When substitutional Ga on the As site near the interface of Al2O3 on cation-terminated In0.5Ga0.5As(001) (8.0 Å into the In0.5Ga0.5As from interface 1, the upper cation-terminated (001) face of In0.5Ga0.5As against Al2O3, at a site bonded to 2 Ga + 2 In) is calculated with HSE06 hybrid DFT (remark: one site in one model; one charge is only metastable; this method missed its lab check), the energy of the +2/+1 transition level relative to the valence-band edge of In0.5Ga0.5As is -0.34 eV, the trap level (+2/+1) below EC of In0.5Ga0.5As is 0.86 eV, the (+2/+1) charge transition level above the VBM of amorphous Al2O3 is 2.07 eV, the E_CBM(a-Al2O3) − ε(+2/+1) is 3.37 eV, the energy of the +1/0 transition level relative to the valence-band edge of In0.5Ga0.5As is -0.09 eV and the trap level (+1/0) below EC of In0.5Ga0.5As is 0.61 eV.